Calculated properties

| formula | system | functional | remark | ¹¹⁵In nuclear quadrupole coupling constant (C_Q) [MHz] |
|---|---|---|---|---|
| amorphous InGaZnO4 of low density (4.75 g/cm³) | In atom (bonded to 5 O; 3.91 Å from the defect) at an O vacancy (charge +2; the missing O was bonded to 3 In; nearest metals In at 2.3 Å, In at 2.5 Å, In at 2.7 Å, Ga at 3.2 Å and Ga at 3.6 Å) | HSE06 on r2SCAN geometries | such values missed their lab check, which had only other elements; a learned potential made the glass; the sign means little, as η is near 1 | 194 |